Q: What does DFT-PBEsol give for Fe2NiTe3 (space group R-3c, No. 167) (remark: doubtful: the cell and its end members may not have kept one structure)?
A: The ΔH_mix relative to FeTe (P63/mmc) and NiTe (P63/mmc) is 10.22 meV atom⁻¹.